Calculated properties

vdW-DF-C09 predicts that Pb2MgZn3S6 (Pm) has a hole effective mass m_h* harmonically averaged over directions of 0.701 m₀.
r2SCAN gives hexagonal ordered Hf0.25Zr0.75P (P-6m2) (P-6m2 order with 20% unlike pairs) an electronic density of states near the Fermi level (within about 0.4 eV) of 0.298 states/eV per atom and a ΔE relative to the P-3m1 configuration of -1.154 meV/atom.
MACE-MPA-0 (machine-learned potential) gives CaP2GeO6 (R-3) (on the lattice of CaB2GeO6) a single-crystal elastic constant C44 of 3.27 GPa and a Voigt-Reuss-Hill Poisson ratio ν_VRH of 0.439.
HLE16 predicts that tetragonal CuPS3 (P42/mnm) has a hole effective mass m_h* harmonically averaged over directions of 1.583 m₀.